Calculated properties

otherwise H-covered Ge(110), reaction PCl3(g) → PCl2* + Cl* (dissociative adsorption) at two bonded surface atoms (bare Ge and bare Ge), 1.36 nm² cell by transition-state theory on HSE06-D3(BJ)//r²SCAN+rVV10 (remark: r2SCAN+rVV10 missed its lab check on barriers; a lower path may exist) → log10 r (r in s⁻¹ per free site), from the gas phase at 1 Torr and 300 °C 2.1, log10 r (r in s⁻¹ per free site), from the gas phase at 1 Torr and 400 °C 2.0, log10 r (r in s⁻¹ per free site), from the gas phase at 1 Torr and 500 °C 1.9, base-10 logarithm of the rate constant (s⁻¹) at 300 °C, with the adsorbed state as the initial state 7.8, base-10 logarithm of the rate constant (s⁻¹) at 400 °C, with the adsorbed state as the initial state 8.6, base-10 logarithm of the rate constant (s⁻¹) at 500 °C, with the adsorbed state as the initial state 9.1
amorphous Hf0.5Zr0.5O2 on amorphous SiO2, Zr atom (bonded to 1 H at 1.94 Å and 6 O at 2.13 to 2.67 Å; bonded to the added H; 5.5 Å into the amorphous Hf0.5Zr0.5O2 from the interface) at interstitial H (charge -2; spin moment 1 μB; 4.5 Å into the amorphous Hf0.5Zr0.5O2 from the interface) in a stack by HSE06 hybrid DFT (remark: one small model of the interface; includes a wider rearrangement of the stack) → q_IAO(Zr) in the ground state 1.25 e
the aqueous cleavage of the Si-O bond of Si(C6H5)(OH)2-OSiH3 (a cluster model of a low-k film or a silane's monolayer) by H3PO4, 3 further explicit waters, etchant at 1 mol/L, associative path by r²SCAN-D4/SMD//B3LYP-D4 (remark: this method missed its lab check) → free energy of activation ΔG_act (25 °C, max. rise from reactants or any prior minimum) 66.1 kJ mol⁻¹, log10 k (Eyring, per bond, k in s⁻¹, 25 °C, 1 M etchant) 1.2
β-Si3N4(0001) with 6.0 OH and 6.0 NH per nm², after replacing 6.0 OH per nm² by Br, reaction OH(surface) + 1/2 Br2(g) → Br(surface) + 1/2 O2(g) + 1/2 H2(g), 1.50 nm² cell by rev-vdW-DF2//r²SCAN+rVV10 (remark: not checked against measurements; the starting surface has a lower form) → coverage-averaged reaction energy, 0 → this coverage 2.28 eV
amorphous oxide with a metal composition of In:Ga:Zn = 1:3:6, Zn atom (bonded to 4 O; 3.27 Å from the defect) at an O vacancy with one H 3.7 Å away (charge -1; as H on metal; the missing O was bonded to 1 Ga and 3 Zn; the metals nearest to the vacant site are Ga at 1.3 Å, Ga at 1.7 Å, Zn at 2.3 Å, Zn at 3.3 Å and Zn at 3.4 Å) by HSE06 on r²SCAN geometries (remark: such values missed their lab check; a learned potential made the glass; metals trap two of the electrons, and in HSE06 such forms are almost never as stable as charge +1) → C_Q (e²qQ/h) of ⁶⁷Zn -16.5 MHz
loss of one N atom from adsorbed N2O to the Ir(111) surface, leaving NO* and N*, at a PF3 precoverage of 2.9 per nm², A = 1.03 nm² by RPBE//rev-vdW-DF2 (remark: the barrier may be too high, as the path starts above the reactants' lowest state; the saddle has no imaginary mode on a rigid slab; an earlier saddle may be higher) → reverse barrier referenced to the products adsorbed separately 1.62 eV, E_TS − E(gas-phase reactant) 0.80 eV, E_TS(covered) − E_TS(clean), both relative to the gas phase 0.22 eV
2H-MoS2 in P63/mmc, Se on S's site next to interstitial H, 2H polytype, at the measured lattice, charge -1, Cs symmetry, local vibrational mode: the 2nd highest of 3, a bend or wag of H across its bond to S by RPBE → harmonic wavenumber ν̃ 723 cm^-1
free-standing 2H-WSe2 monolayer with an adsorbed Ga atom by r²SCAN+rVV10 (remark: such values missed their lab check) → (+/0) CTL above the VBM 1.26 eV, (+/0) CTL below the CBM 0.44 eV, (+1/0) transition level referenced to vacuum -4.08 eV, (0/-) CTL above the VBM 2.00 eV, (0/-) CTL below the CBM -0.30 eV, (0/-1) transition level referenced to vacuum -3.35 eV